Simulation summary

| formula | symmetry | functional | result |
|---|---|---|---|
| Mg6ZnMnO8 | P4/mmm | r2SCAN+U | electron density-of-states effective mass 0.36 m_0; effective DOS N$_{c}$ (T = 300 K) 5.5e+18 cm^-3; energy distance to the next-lowest conduction band with the same spin orientation 2.12 eV; m$_{h}$* 2.5 m_0; hole density-of-states effective mass 6.6 m_0; 300 K effective density of valence-band states N$_{V}$ 4.3e+20 cm^-3 |
| EuFe$_{4}$Cm$_{3}$O$_{12}$ | Pm, monoclinic | r2SCAN+U | electron density-of-states effective mass 7.8 m_0; effective DOS N$_{c}$ (T = 300 K) 5.5e+20 cm^-3; energy distance to the next-lowest conduction band with the same spin orientation 2.28 eV; E$_{CBM}$(opposite spin) − E$_{CBM}$ 2.35 eV; m$_{h}$* 6.1 m_0; hole density-of-states effective mass 7.5 m_0 |
| La$_{12}$Mn$_{3}$Al$_{4}$Se$_{28}$ | P1, triclinic | r2SCAN+rVV10 | electron density-of-states effective mass 3.9 m_0; effective DOS N$_{c}$ (T = 300 K) 1.9e+20 cm^-3; energy distance to the next-lowest conduction band with the same spin orientation 0.02 eV; E$_{CBM}$(opposite spin) − E$_{CBM}$ 1.34 eV; m$_{h}$* 3.4 m_0; hole density-of-states effective mass 2.6 m_0 |
| K$_{2}$NaNpF$_{6}$ | P2$_{1}$/c, monoclinic | r2SCAN | electron density-of-states effective mass 0.38 m_0; effective DOS N$_{c}$ (T = 300 K) 5.9e+18 cm^-3; energy distance to the next-lowest conduction band with the same spin orientation 0.14 eV; E$_{CBM}$(opposite spin) − E$_{CBM}$ 0.16 eV; hole density-of-states effective mass 28 m_0; 300 K effective density of valence-band states N$_{V}$ 3.7e+21 cm^-3 |
| Nd$_{3}$S$_{2}$Br$_{5}$ | Pnma, orthorhombic | r2SCAN+rVV10 | electron density-of-states effective mass 4.4 m_0; effective DOS N$_{c}$ (T = 300 K) 2.3e+20 cm^-3; energy separation to the next conduction band 0.00 eV; m$_{h}$* 2.3 m_0; hole density-of-states effective mass 5.1 m_0; 300 K effective density of valence-band states N$_{V}$ 2.9e+20 cm^-3 |
| C$_{8}$H$_{14}$O$_{10}$S$_{2}$ | P2$_{1}$, monoclinic | r2SCAN+rVV10 | electron density-of-states effective mass 9.9 m_0; effective DOS N$_{c}$ (T = 300 K) 7.8e+20 cm^-3; energy separation to the next conduction band 0.00 eV; m$_{h}$* 7.0 m_0; hole density-of-states effective mass 6.0 m_0; 300 K effective density of valence-band states N$_{V}$ 3.6e+20 cm^-3 |
| GaTeS$_{3}$ | P2$_{1}$/c, monoclinic | r2SCAN+rVV10 | electron density-of-states effective mass 2.1 m_0; effective DOS N$_{c}$ (T = 300 K) 7.7e+19 cm^-3; energy separation to the next conduction band 0.00 eV; m$_{h}$* 0.26 m_0; hole density-of-states effective mass 2.1 m_0; 300 K effective density of valence-band states N$_{V}$ 7.7e+19 cm^-3 |
| Cu$_{4}$SiP$_{8}$ | I4$_{1}$/a, tetragonal | r2SCAN | electron density-of-states effective mass 0.75 m_0; effective DOS N$_{c}$ (T = 300 K) 1.6e+19 cm^-3; energy separation to the next conduction band 0.03 eV; m$_{h}$* 0.92 m_0; hole density-of-states effective mass 4.1 m_0; 300 K effective density of valence-band states N$_{V}$ 2.1e+20 cm^-3 |
| NdSm$_{3}$Cu$_{2}$O$_{8}$ | P4mm, tetragonal | r2SCAN | electron density-of-states effective mass 1.6 m_0; effective DOS N$_{c}$ (T = 300 K) 5.1e+19 cm^-3; energy distance to the next-lowest conduction band with the same spin orientation 0.07 eV; m$_{h}$* 0.50 m_0; hole density-of-states effective mass 1.9 m_0; 300 K effective density of valence-band states N$_{V}$ 6.7e+19 cm^-3 |
| C$_{14}$H$_{13}$N$_{3}$OS | P-1, triclinic | r2SCAN+rVV10 | electron density-of-states effective mass 4.2 m_0; effective DOS N$_{c}$ (T = 300 K) 2.1e+20 cm^-3; energy separation to the next conduction band 0.29 eV; m$_{h}$* 31 m_0; hole density-of-states effective mass 14 m_0; 300 K effective density of valence-band states N$_{V}$ 1.3e+21 cm^-3 |
| RaMnS3 | P63/mmc | r2SCAN | electron density-of-states effective mass 0.79 m_0; effective DOS N$_{c}$ (T = 300 K) 1.8e+19 cm^-3; energy distance to the next-lowest conduction band with the same spin orientation 0.16 eV; m$_{h}$* 0.88 m_0; hole density-of-states effective mass 0.88 m_0; 300 K effective density of valence-band states N$_{V}$ 2.1e+19 cm^-3 |
| TaSb$_{3}$O$_{8}$ | P1, triclinic | r2SCAN | electron density-of-states effective mass 1.2 m_0; effective DOS N$_{c}$ (T = 300 K) 3.2e+19 cm^-3; energy separation to the next conduction band 0.62 eV; m$_{h}$* 6.0 m_0; hole density-of-states effective mass 5.8 m_0; 300 K effective density of valence-band states N$_{V}$ 3.5e+20 cm^-3 |